Compound; System; Method; Remark; Result
cleavage of the SiH(OH)-Si backbond by OH⁻ in water on an edge of the H-capped Si10 cage model of Si(100); plus 3 explicit H2O, etchant conc. 1 M, proceeding directly with no adduct on a path other than the lowest found; ωB97M-V/SMD//B3LYP-D4; this method missed its lab check; Δ‡G at 25 °C (greatest increase from the reactants or any preceding local minimum) 63.8 kJ mol⁻¹
aqueous cleavage of the Si-O bond of Si(OH)2-O in the ring Si(OH)2O(SiH2O)3 (a cluster model of SiO2) by water (helped by H3PO4); explicit solvation by 3 further H2O, 1 mol dm⁻³ etchant, by an associative mechanism; LC-ωPBE-D3(BJ)/SMD//B3LYP-D4; this method missed its lab check; "Δ‡G at 25 °C (greatest increase from the reactants or any preceding local minimum) 93.3 kJ mol⁻¹; lg(k/s⁻¹) per bond from Eyring theory at 25 °C and c(etchant) = 1 mol/L -3.6"
HF attack on a Hf(OH)3-OHf(OH)3 cluster representing HfO2 with Hf–O bond rupture in aqueous medium; 3 additional explicit waters, etchant concentration 1 mol/L, via initial coordination of the entering group to the metal; ωB97M-V/SMD//B3LYP-D4; "this method missed its lab check; the metal has fewer neighbors than in many solids, so may react far more easily than its film; the metal may hold too few waters; ωB97M-V's barriers on metals are below measured ones; forms with a further bridge, which can be much lower, were left out"; "Δ‡G at 25 °C (greatest increase from the reactants or any preceding local minimum) 58.2 kJ mol⁻¹; lg(k/s⁻¹) per bond from Eyring theory at 25 °C and c(etchant) = 1 mol/L 2.6"
HF2⁻-mediated Ge–Si bond scission in the SiGe model cluster GeH(SiH3)F-SiH3 in water; 3 additional explicit water molecules, 1 M etchant, associative pathway, not the lowest path found; r2SCAN-D4/SMD//B3LYP-D4; "this method missed its lab check; ωB97M-V's barriers for Ge and SiGe are far above those from measured etch rates"; Δ‡G at 25 °C (greatest increase from the reactants or any preceding local minimum) 137.2 kJ mol⁻¹
the aqueous cleavage of the Si-Ge bond of SiH2(GeH3)-GeH3 (a cluster model of SiGe) by H3PO4; 3 further explicit waters, etchant at 1 mol/L, direct path with no adduct; PBE0-D3(BJ)/SMD//B3LYP-D4; "this method missed its lab check; ωB97M-V's barriers for Ge and SiGe are far above those from measured etch rates"; "Δ‡G at 25 °C (greatest increase from the reactants or any preceding local minimum) 118.6 kJ mol⁻¹; lg(k/s⁻¹) per bond from Eyring theory at 25 °C and c(etchant) = 1 mol/L -8.0"
the aqueous cleavage of the Si-O bond of Si(OH)2-O in the ring Si(OH)2O(Si(OH)2O)2 (a cluster model of strained SiO2) by HF2⁻; 3 further explicit waters, etchant at 1 mol/L, associative path; PBE0-D3(BJ)/SMD//B3LYP-D4; this method missed its lab check; "Δ‡G at 25 °C (greatest increase from the reactants or any preceding local minimum) 53.9 kJ mol⁻¹; lg(k/s⁻¹) per bond from Eyring theory at 25 °C and c(etchant) = 1 mol/L 3.4"
hydrolytic cleavage of the silicon–oxygen bond of the SiO2 model compound Si(OH)3-OSiH3 by H2O in an aqueous medium; microsolvated by 4 additional waters, in pure water, associative channel; r2SCAN-D4/SMD//B3LYP-D4; this method missed its lab check; "Δ‡G at 25 °C (greatest increase from the reactants or any preceding local minimum) 69.5 kJ mol⁻¹; log10 of the per-bond transition state theory rate in s⁻¹ at 25 °C in pure H2O 0.6"
the aqueous cleavage of the Y-O bond of YF2(H2O)-OY(OH)2(H2O) (a cluster model of Y2O3) by HF2⁻; 3 further explicit waters, etchant at 1 mol/L, a path on which the metal first binds the new group; PBE0-D3(BJ)/SMD//B3LYP-D4; "this method missed its lab check; rough, as its top isn't a saddle; the metal has fewer neighbors than in many solids, so may react far more easily than its film; the metal may hold too few waters; ωB97M-V's barriers on metals are below measured ones; forms with a further bridge, which can be much lower, were left out"; "Δ‡G at 25 °C (greatest increase from the reactants or any preceding local minimum) 30.9 kJ mol⁻¹; lg(k/s⁻¹) per bond from Eyring theory at 25 °C and c(etchant) = 1 mol/L 7.4"